Calculated properties

| crystal | symmetry | case | theory | remark | result | lab value |
|---|---|---|---|---|---|---|
| Fe2SeTe | P4/nmm | - | PBE+D3(BJ) | - | density of states within about 0.2 eV of the Fermi energy 0.707 states/eV per atom; spin polarisation of the electronic states near the Fermi level 19.85 %; maximum local spin moment 1.856 μB | - |
| Ti2Fe4GeC | R-3m | - | PET-OMat-S (machine-learned potential) | - | lowest optical-branch frequency at the BZ center (negative for an imaginary mode) -270.3 cm⁻¹ | - |
| WVS2Se2 | P3m1 | - | vdW-DF2 | - | N(EF) 0.229 states/eV per atom; spin polarisation of the electronic states near the Fermi level -75.47 %; maximum local spin moment 0.955 μB | - |
| ordered Cd0.5Zn0.5O | P3m1 | at 5 GPa | HSE06 | - | computed direct band gap 1.483 eV | - |
| GaS | - | 2D slab | PBE | - | electron affinity χ 3.86 eV | - |
| ordered Ga0.75Al0.25N | R-3m | - | MACE-MPA-0 (machine-learned potential) | without LO-TO splitting | highest Γ-point phonon frequency 675 cm⁻¹ | - |
| ordered Ga0.25Al0.75As | Cm | Cm order with 42% unlike pairs | HSE06 | - | computed band gap 2.11 eV | Ga0.25Al0.75As (alloy, F-43m): band gap 2.0 eV (300 K, indirect, Schottky barrier photoresponse) |
| Fe7CoPdNi5 | P4mm | - | WC | - | density of states within about 0.4 eV of the Fermi energy 0.931 states/eV per atom; spin polarisation of the electronic states near the Fermi level -26.49 %; maximum local spin moment 2.671 μB | - |
| Zn3SO2 | Cmc21 | - | PBEsol+D3(BJ) | doubtful: it includes the strain energy of another functional's geometry | formation enthalpy -1.22 eV/atom | - |
| Mg2Zn3O5 | R3m | at 2 GPa | vdW-DF2 | - | volume 12.7 Å³/atom | - |
| AgPdMn2As2 | P-4m2 | - | SevenNet-l3i5 (machine-learned potential) | not the ground state | volume 16.6 Å³/atom | - |
| Ni2Sn3O8 | C2 | - | r2SCAN | - | maximum local spin moment 1.640 μB | - |
| SnSi2 | P6/mmm | - | r2SCAN | - | theoretical density 4.778 g/cc; avg. NN distance rNN 2.634 angstrom; lattice parameter along the a axis 4.112 angstrom; shortest Sn–X distance (X any atom) 3.153 angstrom | - |
| ZnTiWO6 | Cm | - | PBE | doubtful: it includes the strain energy of another functional's geometry | formation enthalpy -2.26 eV/atom | - |
| HfZrBi2Br2 | - | 2D slab | LDA (VWN) | - | density of states within about 0.2 eV of the Fermi energy 0.521 states/eV per atom | - |
| MnS | P6_3/mmc | at 20 GPa | HSE06 | - | magnetic moment 0.00 Bohr magnetons per atom | - |
| Al3As2P | P3m1 | - | GFN1-xTB (tight binding) | - | elastic stiffness constant C44 26.41 GPa; Poisson's ratio (Voigt–Reuss–Hill average) 0.303; Vickers hardness (empirical model) 4.689 GPa; longitudinal sound speed in the polycrystalline material 5.708 km/s; isotropic aggregate VS 3.037 km/s; θD^el 363.2 K | - |
| PbSnO3 | P4/mbm | - | PBE | - | formation enthalpy -1.38 eV/atom | - |
| Hf2SSe2Te | Cm | +1.2% uniaxial strain along [001] | PBE+D3(BJ) | - | lattice parameter along the a axis 25.58 angstrom; b 3.724 angstrom; lattice constant c 6.530 angstrom; theoretical density 7.396 g/cc; avg. NN distance rNN 2.657 angstrom; shortest center-to-vertex distance in the S coordination polyhedron 2.532 angstrom | - |
| ordered Mg0.25Zn0.75O | Pmm2 | +1.5% biaxial strain in the (001) plane | rigid-ion Morse (force field) | - | volume 11.8 Å³/atom | - |
| In2FeAlO6 | C2/m | - | PBEsol | - | density of states within about 0.2 eV of the Fermi energy 0.405 states/eV per atom; spin polarisation of the electronic states near the Fermi level -63.94 % | - |
| LuAu2In | Fm-3m | - | PET-OMAD-S (machine-learned potential) | - | formation enthalpy -0.64 eV/atom | - |
| Pt2Pd2GeSi3 | Pm | - | PBEsol | - | lattice parameter along the a axis 5.600 angstrom; b 3.577 angstrom; lattice constant c 6.010 angstrom; theoretical density 10.48 g/cc; avg. NN distance rNN 2.432 angstrom; β (conventional cell) 90.12 ° | - |
| IrRhNiAl3 | P4mm | - | PBE | - | volume 13.2 Å³/atom | - |